Task: estimate the TM result for a (110) slab of Cs3IrH6 (Fm-3m) (12.7 Å thick film).
Answer: electron affinity (EA) 1.48 eV

Q: What does v2-sregTM give for a (001) slab of CoSeS (P213) (5.6 Å thick film)?
A: The electron affinity (EA) is 4.56 eV.

Task: estimate the LDA result for a (110) slab of Al2SiTe (I-42d) (18.9 Å thick film).
Answer: electron affinity (EA) 4.52 eV

Task: estimate the LDA result for a (100) slab of In4GaNAs4 (I-4) (9.1 Å thick film).
Answer: electron affinity (EA) 4.18 eV

Q: What does WC give for a (100) slab of LuAgTe2 (P-421m) (3.4 Å thick film)?
A: The electron affinity (EA) is 4.11 eV.

Q: What does PBEsol give for a (11-20) slab of Pb3CdTe4 (R-3m) (6.7 Å thick film)?
A: The electron affinity (EA) is 4.34 eV.

Q: What does r²SCAN give for the (11-20) surface of Cd4Se3Te (R3m) (10.9 Å film)?
A: The electron affinity (EA) is 4.20 eV.

Task: estimate the N12-SX result for the (100) surface of BaMgAsF (P4/nmm) (13.1 Å film).
Answer: electron affinity (EA) 1.85 eV

Q: What does HSE06+D3 give for a 2D form of YHBrI (R3m) (2-layer slab) (remark: doubtful)?
A: The electron affinity (EA) is 2.71 eV.

Task: estimate the rVV10 result for a 2D form of scandium sesquiselenide (R-3m) (layer number N = 1).
Answer: electron affinity (EA) 4.95 eV

Q: What does PBEsol+D3(BJ) give for the (100) surface of Mg2AgAlS4 (I-42m) (11.3 Å film)?
A: The electron affinity (EA) is 4.49 eV.

Task: estimate the HISS result for a (010) slab of ScAgF4 (P21/c) (12.9 Å thick film).
Answer: electron affinity (EA) 3.20 eV

Q: What does r²SCAN give for a (010) slab of La4N2SSe2 (C2/m) (8.0 Å thick film)?
A: The electron affinity (EA) is 2.27 eV.

Task: estimate the r²SCAN result for the (010) surface of La3NPBi (P21/m) (6.5 Å film).
Answer: electron affinity (EA) 2.20 eV

Task: estimate the WC result for a (010) slab of caesium tribromide (Pnma) (13.1 Å thick film).
Answer: electron affinity (EA) 3.95 eV

Q: What does TASK give for a (11-20) slab of potassium tribromide (R-3m) (10.6 Å thick film)?
A: The electron affinity (EA) is 3.86 eV.

Q: What does LAK give for a neutral Te-on-Se antisite in a sheet of Sb2SeTe2 (20-atom cell) (remark: doubtful)?
A: The electron affinity (EA) is 4.27 eV.

Task: estimate the HISS result for a (11-20) slab of ordered LaAs0.5Sb0.5 (P63/mmc) (4.4 Å thick film) (remark: doubtful: this k-mesh is coarse for a metal).
Answer: electron affinity (EA) 2.82 eV

Task: estimate the r²SCAN+D3(BJ)-ATM result for the (11-20) surface of Zn2In2O5 (R3m) (5.2 Å film).
Answer: electron affinity (EA) 4.39 eV

Task: estimate the HSE06 result for a (11-20) slab of CaMg2AsSb (P3m1) (9.0 Å thick film).
Answer: electron affinity (EA) 2.98 eV

Q: What does r²SCAN+rVV10 give for a sheet of ZrSnS4 (P21/m) (1 layer)?
A: The electron affinity (EA) is 5.28 eV.

Q: What does LDA give for a (100) slab of Sr2Ti2As2OF2 (I4/mmm) (8.0 Å thick film)?
A: The electron affinity (EA) is 2.52 eV.

Task: estimate the HISS result for a 2D form of InSnSe3.
Answer: electron affinity (EA) 4.61 eV

Q: What does HSE06 give for a (100) slab of BaPdO3 (C2/m) (9.7 Å thick film)?
A: The electron affinity (EA) is 1.58 eV.